Simulation summary

crystal & symmetry & case & theory & remark & result \\
\hline
Sr$_3$Mg$_2$Al$_4$(010) surface & #12 & 9.6 Å film & HISS & - & density of electronic states g(E) within roughly 0.2 eV on either side of the Fermi level 0.412 states/eV per atom \\
RhNi$_4$(110) surface & #87 & 11.9 Å film & GGA-PBEsol & - & density of electronic states g(E) within roughly 0.2 eV on either side of the Fermi level 1.600 states/eV per atom; electron spin polarization in an energy window around E$_F$ -49.86 %; maximum local spin moment 0.817 μ_B \\
BaPdSi(001) surface & #198 & 13.3 Å film & GGA-PBEsol & - & density of electronic states g(E) within roughly 0.2 eV on either side of the Fermi level 0.494 states/eV per atom \\
Ge$_2$Te$_3$ & #162 & sheet, 1 layer & r2SCAN+SOC & - & density of electronic states g(E) within roughly 0.2 eV on either side of the Fermi level 0.447 states/eV per atom \\
Mg$_4$CuZn(100) surface & #97 & 9.8 Å film & r²SCAN & doubtful & density of electronic states g(E) within roughly 0.2 eV on either side of the Fermi level 0.474 states/eV per atom \\
MoNiB2 & P21/m & (010) surface, 9.1 Å film & r2SCAN+rVV10 & - & density of electronic states g(E) within roughly 0.2 eV on either side of the Fermi level 0.347 states/eV per atom \\
Ba$_3$Ag$_5$(110) surface & #63 & 8.9 Å film & r²SCAN & - & density of electronic states g(E) within roughly 0.2 eV on either side of the Fermi level 0.547 states/eV per atom \\
Sc5GeS5 & - & (100) film, about 11 Å thick (on the ordered crystal's own axes) & LDA & - & density of electronic states g(E) within roughly 0.2 eV on either side of the Fermi level 0.344 states/eV per atom \\